Calculated properties

| Compound | Case | Functional | Remark | Breaking C-O bond distance at the TS [angstrom] | Magnitude of the TS imaginary frequency with the slab atoms held fixed [cm-1] | Total net Bader charge of the adsorbed species in the TS geometry [e] | ZPE correction to Ea,fwd [eV] |
|---|---|---|---|---|---|---|---|
| dissociation of adsorbed HCHO to adsorbed CH2 and O on Ru(0001) with 2.5 preadsorbed acetylacetonate ligands per nm² | 1.59 nm² cell, acac: acetylacetonate | rev-vdW-DF2 | the barrier may be too high, as the path starts above the reactants' lowest state | 1.82 | 585 | -0.91 | -0.10 |
| the reaction CH3C(O)2CHC(CH3)O* → acac* + O* on Rh(100) | acac: acetylacetonate | rev-vdW-DF2 | - | 1.96 | 233 | -1.30 | -0.03 |